Simulation summary

r2SCAN meta-GGA predicts that Al substituting for Mo in MoP (P3m1) (1 in 18) has an a-axis length of 3.248 Å, a lattice parameter c of 3.175 Å, a mean dopant–neighbour distance over the 6 closest atoms of 2.500 Å and a relative change in volume per atom of 0.587 %.